DFT results

## initially bare Si-Co-Si-trilayer-terminated CoSi2(111) after adsorption of 0.9 Br per nm², in-plane supercell area: 1.10 nm2
rev-vdW-DF2//r²SCAN+rVV10 results
work function: 5.16 eV
work-function difference, modified minus unmodified surface: -0.14 eV

## first transition state (TS1) along the pathway by which HF breaks the Si–Ge bond of Si(GeH3)(OH)2-GeH3 (a cluster representing SiGe) in water, 4 further explicit waters, etchant at 1 mol/L, associative path; at this point: Si-F forms and 3 H transfers
ωB97M-V/SMD//B3LYP-D4 results
Wiberg index of the scissile Si–Ge bond to the leaving group: 0.90
IAO partial charge of the central Si: 1.17 e
leaving-germanium IAO charge: 0.15 e
WBI(Si–F, forming): 0.30

## hexagonal La2O3, Ge(La)–V(La) complex, charge -1, spin 1/2, about C1 symmetry, nucleus: O with 1 Ge at 1.76 Å and 3 La at 2.56 to 2.95 Å, 2.66 Å from the atom with the most spin
DD-PBE0 on HSE06 geometries results
remark: this charge is never the stable one
Fermi contact hyperfine coupling a_iso of ¹⁷O: -17.5 MHz
axial component of the ¹⁷O hyperfine tensor, (A∥ − A_iso)/2: -14.7 MHz
¹⁷O quadrupole coupling constant: -5.64 MHz
spin density integrated over the atom's Voronoi cell: 0.084 electrons

## H interstitial in amorphous SnO2, E_F − E_CBM = 0, Δμ = 0 with respect to ½H2
HISS results
remark: a learned potential made the glass; not checked against measurements
standard deviation of the site-dependent formation energy for the charge state q = +1: 0.33 eV
standard deviation of the formation energy over sites in charge state -1 (only hydride configurations counted for charge -1): 0.62 eV

## zinc-blende GaAs (space group F-43m), N on As's site next to Si on As's site, charge -1, Cs symmetry, local vibrational mode: the highest of 6
RPBE at r²SCAN's lattice results
harmonic mode frequency ω (64-site supercell, Brillouin zone sampled at one point): 463 cm⁻¹

## wurtzite AlN (space group P6_3mc), Be(Al)–H(i) complex, charge 0, atom: N with 1 Be at 1.72 Å and 3 Al at 1.89 Å, 1.7 Å from the defect
PBEsol ΔSCF on r²SCAN geometries results
remark: such values missed their lab check
N 1s core-level shift relative to the perfect crystal: -0.18 eV

## 4H-SiC (space group P6_3mc), Ti(Si)–F(i) complex, 4H polytype, charge 0, spin 1/2, on the quasi-cubic site of Si, about Cs symmetry, nucleus: Si with 4 C at 1.83 to 1.91 Å, 3.23 Å from the atom with the most spin, mean of 2 alike
DD-PBE0 on HSE06 geometries results
remark: this charge is never the stable one
spin density integrated over the atom's Voronoi cell: 0.007 electrons

## amorphous In-Ga oxide (In:Ga = 1:5), O atom (bonded to 1 In and 3 Ga; to 1 In and 2 Ga without the defect; 3.66 Å from the defect) at an O vacancy holding one H (charge +1; as H on metal; the missing O was bonded to 4 Ga; nearest metals Ga at 1.9 Å, Ga at 2.2 Å, Ga at 2.3 Å, Ga at 2.5 Å and Ga at 3.3 Å)
r²SCAN results
remark: not checked against measurements; a learned potential made the glass; without the cell's charged background, about 0.2 eV higher per unit of positive charge; with the core hole its sign may differ
O 1s binding energy shift in the initial-state approximation, relative to the O mean in the pristine film: -0.17 eV
initial-state oxygen 1s core-electron binding energy minus that of the same atom without the defect: 0.29 eV